## elementary step Ta(HF)(NH)(ad) → Ta(NH)(ad) + HF(ad) on ε-TaN(10-11) terminated by N atoms
r²SCAN+rVV10//rev-vdW-DF2 results
remark: the same calculation in rev-vdW-DF2 missed its lab check; the barrier may be far too high, as the path may not begin at the reactant's lowest pose; only an estimate, as no saddle converged; a reactant or product has no intact minimum; further bonds break past the saddle
E_a from the adsorbed reactant: 0.62 eV